DFT results

According to r²SCAN, amorphous (Nb2O5)0.402(TiO2)0.425(La2O3)0.173 (remark: a learned potential made the glass) has a static relative permittivity ε_r of 25.774.